[PBEsol] SiGe (space group P3m1), +2% biaxial strain in the (0001) plane: lowest zone-centre optic mode frequency (negative when imaginary) = 55.78 cm^-1
[PBE] Co3TiSi8 (cobalt titanium silicide) (space group Cmmm), under 4 GPa pressure: cell volume per atom = 14 A^3/atom
[PET-OMat-S (machine-learned potential)] CdSiN2 (space group R3m), at the lattice parameters of ZnSiN2 (remark: without LO-TO splitting): ω_max(Γ) = 1189 cm^-1
[HSE06] GeSiN2O (space group Cm): calculated band gap E_g = 4.9 eV
[LDA] HgGa2As2 (space group Cmmm): density = 8.271 g/cm³, mean nearest-neighbour (NN) spacing = 2.646 Å, lattice parameter a = 3.764 Å, lattice parameter b = 19.16 Å, c-axis lattice parameter = 2.728 Å, average Hg-site bond length (6 nearest neighbors) = 2.756 Å
[r2SCAN] BaSn2PAs (space group P4mm): ΔH_f = -0.3 eV atom⁻¹
[PET-MAD-S 1.6 (machine-learned potential)] WSnTe4 (tungsten tin telluride) (space group P3m1) (remark: doubtful: it includes the strain energy of another functional's geometry): ΔH_f = 0.1 eV atom⁻¹
[PBEsol] Si3Ge3N8 (space group R3): ΔH_f = -0.6 eV atom⁻¹
[AM05] Al2NP (space group R3m), -3% [1-100] uniaxial strain: ΔE vs. the undeformed cell = 5.231 meV atom⁻¹, axial stress under uniaxial loading (tensile positive) = -4.064 GPa
[RPBE] lanthanum yttriate (space group P-3m1), biaxial ε_∥ = +3.6%, (0001) plane: calculated smallest valence-to-conduction band gap at the same k-point = 3.578 eV
[r2SCAN+rVV10] 1T-hafnium disulphide: cell volume per atom = 22 A^3/atom
[PBEsol] HfSnTe4 (hafnium tin telluride) (space group Imma): ΔH_f = -0.4 eV atom⁻¹
[PBEsol] NaNb4O5F (space group P4/mmm), biaxial ε_∥ = +2%, (001) plane: cell volume per atom = 13 A^3/atom
[PBE] Sb2Se2Te, sheet, +1.5% uniaxial strain in its plane, at right angles to a shortest lattice vector: ΔE vs. the undeformed cell = 1.134 meV atom⁻¹, σ_2D (uniaxial, tensile positive) = 0.842 N/m
[r2SCAN] Nb2Mo2CN3 (space group P2/m), +2% [010] uniaxial strain: calculated band gap E_g = 0.0 eV
[PBEsol] tetragonal barium titanium oxide (space group P4mm): lattice parameter a = 3.968 Å, c-axis lattice parameter = 4.071 Å, density = 6.042 g/cm³, mean nearest-neighbour (NN) spacing = 2.089 Å; vs measured: a = 3.99, c = 4.03 Å (tetragonal perovskite), density = 5.9 g/cm³
[r2SCAN] Li2BiSbO4 (space group Pmma): calculated smallest valence-to-conduction band gap at the same k-point = 1.056 eV
[WC] layered hexagonal scandium mononitride, -1% [0001] uniaxial strain (remark: doubtful: it includes the strain energy of another functional's geometry): ΔE vs. the undeformed cell = 1.587 meV atom⁻¹
[r2SCAN+D3(BJ)] aluminium nitride, +1.5% biaxial (0001) strain at constant perpendicular cell length: static relative permittivity = 8; vs measured: unstrained AlN (P63mc): static permittivity = 8.8 (298 K)
[vdW-DF-cx] BeSnO2 (beryllium tin oxide) (space group I-42d): hole effective mass m_h* harmonically averaged over directions = 0.612 m₀
[PBE] Hf2SnSiO8 (space group I-4m2), biaxial ε_∥ = -1.5%, (001) plane (remark: doubtful): hole effective mass m_h* harmonically averaged over directions = 1.484 m₀
[PBE] Hf3TiN4 (hafnium titanium nitride) (space group Pm-3m), +0.5% [111] uniaxial strain: electronic density of states near the Fermi level (within about 0.2 eV) = 0.398 states/eV per atom, ΔE vs. the undeformed cell = 0.199 meV atom⁻¹, axial stress under uniaxial loading (tensile positive) = 1.556 GPa
[PBEsol] Co4Cu3 intermetallic (space group P3m1), under +4.5% shear between [1-100] and [11-20]: mean nearest-neighbour (NN) spacing = 2.405 Å, shortest Cu nearest-neighbour distance = 2.422 Å, distance from Cu to its farthest first-shell neighbor = 2.553 Å
[PBE+D3(BJ)] 3R-molybdenum(IV) sulfide (space group R3m), +1.6% [11-20] uniaxial strain (remark: doubtful): conduction-band effective mass = 0.66 m₀; vs measured: MoS2 (P63/mmc): electron mass = 0.85 m_e (approximate, electron-doped surface layer, density of order 1e13 cm-2, ARPES)
[PBEsol] FeCo2Ni (space group P4/mmm): cell volume per atom = 11 A^3/atom
[PBE] Y2Re4SiGeC2 (space group Amm2): lattice parameter a = 7.376 Å, lattice parameter b = 3.968 Å, c-axis lattice parameter = 10.89 Å, density = 10.91 g/cm³, mean nearest-neighbour (NN) spacing = 2.212 Å, shortest Y nearest-neighbour distance = 2.740 Å
[PBE] Be2YN2Cl (space group P-6m2) (remark: doubtful): hole effective mass m_h* harmonically averaged over directions = 1.218 m₀
[PBEsol] Ge2MoCrTe6, sheet, -1% biaxial strain in its plane: CBM depth below vacuum = 4.8 eV
[vdW-DF-C09] TaNbSb2O10 (space group Pm), biaxial ε_∥ = -1.2%, (001) plane: conduction-band effective mass = 0.50 m₀
[r2SCAN] B1 cadmium(II) oxide: density = 8.185 g/cm³, mean nearest-neighbour (NN) spacing = 2.353 Å, lattice parameter a = 4.706 Å, average Cd-site bond length (6 nearest neighbors) = 2.353 Å; vs measured: density = 8150 kg/m³ (cubic, 298 K), a = 4.695 Å (298 K)
[PBEsol] CdZn2O3 (cadmium zinc oxide) (space group Cm): lattice parameter a = 17.36 Å, lattice parameter b = 3.314 Å, c-axis lattice parameter = 5.834 Å, density = 6.099 g/cm³, mean nearest-neighbour (NN) spacing = 2.001 Å, β angle of the conventional unit cell = 109.1 °
[r2SCAN] SnSi7 (tin silicide) (space group P-4m2), at the lattice parameters of GeSi7: mean nearest-neighbour (NN) spacing = 2.345 Å, average Sn-site bond length (4 nearest neighbors) = 2.493 Å